DFT results

* α-cristobalite SiO₂(101) with a single-silanol density of 4.9 nm⁻², loss peak (mostly the O-H stretch of OH bonded to Zr; the lower in wavenumber of 2 such) in the infrared difference spectrum (after less before, reacting groups only, field normal to the surface, 20 cm-1 line width) of the step Zr-O-H* + Hf(NMe2)4 → Zr-O-Hf(NMe2)3* + HNMe2 (earlier: ZrCl4 binds at O-H and loses Cl as HCl, then H2O replaces the grafted group's Cl with OH, releasing HCl (three times)), slab model with a cell area of 1.6 nm²: r2SCAN+rVV10 (remark: not checked against measurements; the product may have lower forms) IR intensity loss per cell (equivalent single line of the same peak height) 17 km/mol